When a surface O atom (bonded to H and 2 Zn; donating an H bond to F; 0.2 Å above the adsorbate-free surface's top heavy atom) beside reacted HF (split into F (on Zn) and H (on O)) on hydroxylated wurtzite ZnO(0001), with 5.6 bridging OH per nm² (coverage 0.92 per nm²) is calculated with r2SCAN ΔSCF on r2SCAN+rVV10 geometries (remark: its lab check passed, but had no case like this; the slab has an unscreened polarization field; other products may be lower), the relaxation contribution to the O 1s chemical shift with respect to the substrate peak is 0.98 eV. When an O atom (bonded to 4 Al at 1.85 to 1.98 Å; 4.0 Å from the defect's centre; 1.1 Å into the amorphous Al2O3 from the interface) at an O vacancy (charge +2; 5.1 Å into the amorphous Al2O3 from the interface) in a stack of amorphous InGaZnO4 capped with amorphous Al2O3 is calculated with PBEsol ΔSCF on HSE06 geometries (remark: atoms' shifts narrowly missed their lab check; one small model of the interface; includes a wider rearrangement of the stack), the final-state contribution to the O 1s core-level shift relative to the same atom without the defect is 0.07 eV.